DFT results

Q: What does DFT-r2SCAN give for thallium tantalum fluoride (TlTaF$_6$) (Fm$\bar{3}$m)?
A: The mean electronic relative permittivity is 1.905, the long-wavelength refractive index (mean over directions) is 1.380 and the birefringence (extraordinary less ordinary index) is 0.000.

Q: What does DFT-PBEsol give for sodium silver antimonide (Na$_2$AgSb) (Cmcm)?
A: The lowest optical phonon at the zone centre (negative if imaginary) is 51.06 cm⁻¹, the mean lattice thermal conductivity at 300 K is 1.218 W/(m K) and the mean lattice thermal conductivity at 300 K with a single isotope of each element is 1.219 W/(m K).

Task: estimate the DFT-HSE06 result for Hg$_5$Se$_4$Te (R3m).
Answer: volume 30.6 Å³ per atom

Q: What does HISS give for ZrNi$_6$Al intermetallic (P4/mmm) (16 GPa)?
A: The calculated band gap is 0.00 eV.

Task: estimate the DFT-PBEsol result for ZrNb$_5$ intermetallic (Cmmm) (remark: doubtful).
Answer: electron-phonon coupling constant λ 1.731 and electrons' mean free path at 300 K 1.369 nm

Task: estimate the rSCAN result for Al$_4$P$_3$As (P3m1).
Answer: energy of formation -0.73 eV per atom

Task: estimate the DFT-PBEsol result for FeIr7 (Fm-3m) (at 15 GPa) (remark: not the ground state; without LO-TO splitting).
Answer: top optical phonon 240 cm⁻¹

Task: estimate the PET-OMat-S+D3(BJ) (machine-learned potential) result for HfSn$_4$S$_6$Se$_4$ (P3m1).
Answer: energy of formation -0.66 eV per atom

Q: What does DFT-PBEsol give for lithium fluoride (LiF) (Fm$\bar{3}$m) (+1.6% isotropic strain within the (110) plane)?
A: The density is 2.621 g/cm³, the mean distance to the nearest neighbour is 2.010 Å, the shortest distance from Li to its first shell of neighbours is 2.010 Å, the longest distance from Li to its first shell of neighbours is 2.034 Å and the strain normal to the (110) plane is -0.717 %.
As measured, unstrained LiF (rock salt, Fm-3m) has a density of 2.639 g/cm³ (X-ray).

Task: estimate the PBEsol+DMFT result for Sc$_2$TiSiC (P4/mmm).
Answer: calculated band gap 0.00 eV

Q: What does DFT-r2SCAN give for AlZr$_3$ intermetallic (P$\bar{6}$m2)?
A: The density of states within about 0.2 eV of the Fermi level is 1.022 states/eV per atom, the mean Fermi velocity is 3.125 10⁵ m/s, the Drude plasma energy (mean over directions) is 3.938 eV, the Drude plasma energy (in the basal plane) is 4.126 eV, the Drude plasma energy (along c) is 3.530 eV and the resistivity times mean free path, ρλ (mean over directions) is 12.52 10⁻¹⁶ Ω m².

Task: estimate the DFT-r2SCAN result for La$_3$Hg$_2$ intermetallic (I4/mmm).
Answer: lowest optical phonon at the zone centre (negative if imaginary) 28.90 cm⁻¹